According to PBEsol, a (100) slab of LaIrSn3 (about 10 Å thick (on the ordered crystal's own axes)) has a lattice constant a of 4.758 Å, a lattice constant b of 10.90 Å, a mean distance to the nearest neighbour of 2.735 Å and a height between the outermost atoms of 7.932 Å.

At the rVV10 level, a neutral Sn-on-Pt antisite (Sn_Pt) (site 2 of 3) in SnPt3S4Se4 (space group P3m1, no. 156) (36-atom cell) shows a density of states within about 0.4 eV of the Fermi level of 0.169 states/eV per atom.

According to PBEsol+DMFT, K2PdS2 (space group Immm) has a computed band gap of 1.53 eV.

According to PET-OMAD-S (machine-learned potential), the (001) surface plane of LaRuSn (space group C2/m, no. 12) (9.9 Å film) has a surface energy of 0.72 J/m².

According to SCAN+rVV10, Cd incorporated on the In sublattice (Cd_In) (13-fold site) in In8GaSn6 (space group R-3, no. 148) (1 in 16) has a density of states within about 0.4 eV of the Fermi level of 0.448 states/eV per atom.

According to PBEsol, Pb incorporated on the Al sublattice (Pb_Al) in Y3Zn9Al2 (space group C2/m, no. 12) (1 in 4) has a substitution energy of 0.78 eV.

According to PBEsol, the (11-20) surface plane of hcp Au (space group P63/mmc, no. 194) (7.1 Å film) (remark: doubtful) has a work function of 5.09 eV. When Au (Fm-3m) is measured, the work function is 4.9 eV (293 K, typical value).

According to HSE06, the (010) surface plane of Au3Sn2Bi (space group P21/m, no. 11) (4.2 Å film) has a computed band gap of 0.00 eV.